Cd3SnTe4 in I-42m, neutral Cd-on-Sn antisite, 32-atom cell by r2SCAN meta-GGA -> average nearest-neighbor outward relaxation at the defect site -0.200 Å, max. displacement of host atoms 0.205 Å
ZnIn2SnAs4 in I-42m, Ga substituting for Zn, 1 in 4 by r2SCAN meta-GGA -> length of lattice vector a 6.018 Å, lattice parameter c 11.99 Å, mean dopant–neighbour distance over the 4 closest atoms 2.486 Å, relative change in mean atomic volume 1.007 %
Mg<sub>2</sub>ZrTiO<sub>6</sub> in P4mm, #99, vanadium dopant on a titanium site, 1 in 4 by SCAN+rVV10 (remark: doubtful) -> computed maximum gap around the Fermi energy 1.656 eV
Mg<sub>8</sub>Ag<sub>6</sub>Sn in R-3, #148, (11-20) slab, 8.0 Å film by r2SCAN meta-GGA (remark: doubtful) -> density of states within about 0.2 eV of the Fermi energy 0.323 states/eV per atom